Simulation summary

crystal & space group & system & method & remark & result \\
\hline
β-SbO$_{2}$ & - & (001) face, thickness t = 9.1 Å & DFT (PBEsol) & - & mean nearest-neighbour (NN) spacing 1.975 angstrom; separation of the film's two opposite outermost atomic planes 8.701 angstrom; smallest interatomic separation 1.928 angstrom \\
LaLuO$_{3}$ & Pnma & (001) face, thickness t = 8.7 Å & DFT (PBEsol) & - & mean nearest-neighbour (NN) spacing 2.192 angstrom; separation of the film's two opposite outermost atomic planes 7.315 angstrom; smallest interatomic separation 2.068 angstrom \\
Ni3Pd & - & (111) film, about 8 Å thick, with Cu for the outermost Ni & DFT (PBE) & - & mean nearest-neighbour (NN) spacing 2.548 angstrom; geometric thickness (center to center of the outermost atoms) 6.446 angstrom; nearest-neighbour distance from a substitution site to the rest of the slab 2.578 angstrom \\
ordered Hf$_{0.4}$Ti$_{0.6}$N & Immm & (001) face, thickness t = 15.3 Å & DFT (PBEsol) & - & mean nearest-neighbour (NN) spacing 2.120 angstrom; separation of the film's two opposite outermost atomic planes 13.55 angstrom; smallest interatomic separation 2.075 angstrom \\
ScCu$_{3}$ & I4/mmm & (100) face, thickness t = 7.9 Å & DFT (PBE) & - & mean nearest-neighbour (NN) spacing 2.627 angstrom; separation of the film's two opposite outermost atomic planes 6.181 angstrom; smallest interatomic separation 2.598 angstrom \\
Cs$_{2}$Ag$_{2}$I$_{3}$Cl$_{3}$ & Fmm2 & - & DFT (PBE) & doubtful & mean nearest-neighbour (NN) spacing 2.802 angstrom; unit-cell parameter c 11.30 angstrom \\
YFeNiSi$_{2}$ & I-4m2 & (100) face, thickness t = 7.7 Å & DFT (PBEsol) & doubtful & mean nearest-neighbour (NN) spacing 2.372 angstrom; separation of the film's two opposite outermost atomic planes 6.061 angstrom; smallest interatomic separation 2.216 angstrom \\
TiHfCN & P4/mmm & (110) face, thickness t = 6.8 Å & DFT (PBE) & - & mean nearest-neighbour (NN) spacing 2.164 angstrom; separation of the film's two opposite outermost atomic planes 4.589 angstrom; smallest interatomic separation 2.040 angstrom \\
orthorhombic SrZrO$_{3}$ & Pnma & (100) face, thickness t = 5.9 Å & DFT (PBE) & - & mean nearest-neighbour (NN) spacing 2.096 angstrom; separation of the film's two opposite outermost atomic planes 4.827 angstrom; smallest interatomic separation 1.947 angstrom \\
face-centered cubic Sn & - & (311) face, thickness t = 8.6 Å & DFT (r2SCAN) & - & mean nearest-neighbour (NN) spacing 3.062 angstrom; separation of the film's two opposite outermost atomic planes 6.303 angstrom; smallest interatomic separation 2.966 angstrom \\
Heusler Ni2MnSn & Fm-3m & (110) surface, 6.3 Å film & DFT (PBEsol) & - & mean nearest-neighbour (NN) spacing 2.515 angstrom; separation of the film's two opposite outermost atomic planes 4.629 angstrom; smallest interatomic separation 2.456 angstrom \\
NbO2 & I41/a & (110) surface, 3.4 Å film & DFT (PBE) & - & mean nearest-neighbour (NN) spacing 1.938 angstrom; separation of the film's two opposite outermost atomic planes 2.516 angstrom; smallest interatomic separation 1.869 angstrom \\